Simulation summary

Ru in P63/mmc, relaxed [2-1-10] tensile loading at a fixed hydrostatic pressure of −2 GPa, stress and strain measured from equilibrium at that pressure / r2SCAN meta-GGA / strain perpendicular to both the pulling direction and [0001] at 1% axial extension -0.3 % / strain perpendicular to both the pulling direction and [0001] at 2.5% axial extension -0.7 % / strain perpendicular to both the pulling direction and [0001] at 5% axial extension -1.3 % / strain perpendicular to both the pulling direction and [0001] at 7.5% axial extension -1.9 % / strain perpendicular to both the pulling direction and [0001] at 10% axial extension -2.6 % / strain perpendicular to both the pulling direction and [0001] at 12.5% axial extension -3.4 %